Computed values

Q: What does GGA-PBE give for trigonal ordered Ga<sub>0.5</sub>Al<sub>0.5</sub> (P-3m1) ((0001) in-plane biaxial strain of +1.2%)?
A: The DOS near E<sub>F</sub> (about ±0.2 eV) is 0.395 states/eV per atom and the mean in-plane stress σ<sub>∥</sub> (positive = tensile) is 1.518 GPa.

Task: estimate the MACE-MPA-0 (machine-learned potential) result for tetragonal Bi<sub>2</sub>CoAlO<sub>6</sub> (P4/mmm).
Answer: mean atomic volume 11.1 A^3/atom

Task: estimate the PET-MAD-S 1.6 (machine-learned potential) result for HfZr4Ti3Si8 (Pm) (-1.5% biaxial strain in the (001) plane).
Answer: mean atomic volume 16.2 A^3/atom

Task: estimate the GW (G0W0@PBE) result for orthorhombic YAgSTe (Pmm2).
Answer: calculated energy gap 0.89 eV

Task: estimate the SevenNet-l3i5 (machine-learned potential) result for tetragonal LaIrGe (I4<sub>1</sub>md).
Answer: mean atomic volume 23.2 A^3/atom

Q: What does PBE0 give for monoclinic Sc<sub>2</sub>GeSiO<sub>7</sub> (Cm) (at 8 GPa)?
A: The calculated E<sub>g</sub> (direct) is 7.615 eV.

Task: estimate the GGA-PBE result for CGeSi14 (P-42m).
Answer: mean atomic volume 19.1 A^3/atom

Q: What does PET-OMat-S (machine-learned potential) give for rhombohedral Fe<sub>2</sub>InO<sub>4</sub> (R-3m) ((0001) in-plane biaxial strain of -1.5%)?
A: The mean atomic volume is 12.3 A^3/atom.

Q: What does HSE06@PBE give for an ultrathin sheet of ordered In<sub>0.75</sub>Ga<sub>0.25</sub>Se<sub>0.75</sub>S<sub>0.25</sub> (under an in-plane biaxial strain of +1.2%)?
A: The calculated E<sub>g</sub> (direct) is 2.507 eV.

Q: What does PBE+D4 give for tetragonal ordered Li<sub>0.8</sub>Na<sub>0.2</sub>F (I4/mmm)?
A: The effective mass of electrons is 0.84 m_0.

Task: estimate the r2SCAN meta-GGA result for trigonal GeTiO<sub>4</sub> (P312).
Answer: effective mass of electrons 1.92 m_0

Q: What does GGA-PBEsol give for monoclinic ordered Hf<sub>0.5</sub>Ti<sub>0.5</sub>O<sub>2</sub> (P2<sub>1</sub>) ((001) in-plane biaxial strain of -1.5%)?
A: The mean atomic volume is 10.2 A^3/atom.

Task: estimate the EAM (force field) result for tetragonal Fe<sub>6</sub>Co<sub>6</sub>PtNi (P4mm) ((100) in-plane biaxial strain of -0.5%).
Answer: E(ε) − E(0) 0.225 meV per atom and mean in-plane stress σ<sub>∥</sub> (positive = tensile) -0.626 GPa

Q: What does GGA-PBE give for hexagonal WVN<sub>2</sub> (P6<sub>3</sub>/mmc) (+2.4% uniaxial deformation along [11-20])?
A: The mean atomic volume is 9.6 A^3/atom.

Q: What does GGA-PBE give for orthorhombic Sc<sub>4</sub>Al<sub>3</sub>N<sub>7</sub> (Immm) ((001) in-plane biaxial strain of +2.4%)?
A: The effective mass of electrons is 0.42 m_0.

Q: What does GGA-PBEsol give for rhombohedral PtCoO<sub>2</sub> (R-3m) (at 1.5 GPa) (remark: doubtful)?
A: The DOS near E<sub>F</sub> (about ±0.2 eV) is 0.190 states/eV per atom, the ω<sub>p</sub> ∥ c is 0.216 eV and the ρλ product along [001] is 6071 10⁻¹⁶ Ω m².

Q: What does SevenNet-0 (machine-learned potential) give for delafossite AgCoO<sub>2</sub> (R-3m)?
A: The lowest Γ-point phonon frequency excluding acoustic modes (imaginary reported as negative) is -39.36 1/cm.

Q: What does GGA-PBEsol give for Cs2LiLaF6 (Fm-3m)?
A: The Hill-averaged Poisson ratio is 0.352, the longitudinal sound velocity v<sub>l</sub> (polycrystalline) is 3.200 km s⁻¹, the polycrystalline shear wave velocity is 1.529 km s⁻¹ and the elastic Debye temperature θ<sub>D</sub> is 195.9 K.

Q: What does DFT-LDA give for tetragonal PbCuTe<sub>2</sub> (P4/mmm)?
A: The lowest Γ-point phonon frequency excluding acoustic modes (imaginary reported as negative) is -58.87 1/cm.

Task: estimate the MACE-MPA-0 (machine-learned potential) result for Bi2PbSnO6 (Pmm2).
Answer: mean atomic volume 17.6 A^3/atom

Q: What does PET-OMat-S (machine-learned potential) give for orthorhombic Cu<sub>2</sub>ZnSiS<sub>4</sub> (Pmn2<sub>1</sub>) ((001) in-plane biaxial strain of -3.6%)?
A: The E(ε) − E(0) is 24.53 meV per atom and the mean in-plane stress σ<sub>∥</sub> (positive = tensile) is -6.102 GPa.

Q: What does PBE+D3(BJ) give for orthorhombic ordered InOCl<sub>0.5</sub>Br<sub>0.5</sub> (Pmm2)?
A: The mean atomic volume is 20.8 A^3/atom.

Task: estimate the r2SCAN meta-GGA result for V2CO (P-6m2).
Answer: calculated energy gap 0.00 eV

Task: estimate the GGA-PBE result for tetragonal Li<sub>3</sub>Ge<sub>2</sub> (P4/mbm).
Answer: mean atomic volume 17.2 A^3/atom

Task: estimate the PET-OMAD-S (machine-learned potential) result for Cd2Hg3S3Se2 (R3m).
Answer: arithmetic mean of the Voigt and Reuss shear moduli 14.01 GPa, modulus of elasticity (Hill average) 38.74 GPa, elastic stiffness coefficient c<sub>11</sub> 75.80 GPa, elastic stiffness coefficient c<sub>12</sub> 48.75 GPa, elastic stiffness coefficient c<sub>13</sub> 39.96 GPa and elastic stiffness coefficient c<sub>33</sub> 86.56 GPa

Task: estimate the HSE06 hybrid DFT result for triclinic ordered Sc<sub>0.8</sub>Al<sub>0.1</sub>In<sub>0.1</sub>N (P-1).
Answer: calculated energy gap 1.56 eV

Task: estimate the SevenNet-l3i5+D3(BJ) (machine-learned potential) result for monoclinic ordered ZrSe<sub>1.5</sub>S<sub>0.5</sub> (Cm).
Answer: lowest Γ-point phonon frequency excluding acoustic modes (imaginary reported as negative) 57.35 1/cm

Task: estimate the SevenNet-0 (machine-learned potential) result for monoclinic CdZn<sub>2</sub>O<sub>3</sub> (Cm).
Answer: mean atomic volume 13.9 A^3/atom

Q: What does DFT-LDA give for monoclinic Ge<sub>2</sub>Sb<sub>2</sub>S<sub>5</sub> (Cm) (+0.8% uniaxial deformation along [001]) (remark: doubtful: the cells may differ in a second way, such as a distortion that only some of them made, so their differences needn't come from the stated change)?
A: The calculated energy gap is 0.23 eV.

Q: What does GGA-PBE give for ferroelectric LiTaO<sub>3</sub> ((0001) in-plane biaxial strain of +1.2%)?
A: The cell length a is 5.255 angstrom, the c-axis length is 13.83 angstrom, the density ρ is 7.104 g/cc, the average nearest-neighbour interatomic distance is 1.967 angstrom, the shortest bond length from Li to its first coordination sphere is 2.103 angstrom and the longest Li–neighbour distance in the first coordination sphere is 2.326 angstrom.
As measured, unstrained LiTaO3 (3m, R3c) has a density of 7.45 g/cm³ (single crystal). As measured, unstrained LiTaO3 (R3c) has a = 5.154, c = 13.781 Å (single crystal, 298 K, congruent composition).

Q: What does GGA-PBEsol give for hexagonal Zn<sub>2</sub>Al<sub>2</sub>O<sub>5</sub> (P6<sub>3</sub>/mmc) ((10-10) in-plane biaxial strain of -1%)?
A: The effective mass of electrons is 0.30 m_0.

Q: What does r2SCAN+rVV10 give for tetragonal Sn<sub>2</sub>Al (I4/mmm) (-4.5% uniaxial deformation along [110])?
A: The DOS near E<sub>F</sub> (about ±0.2 eV) is 0.477 states/eV per atom.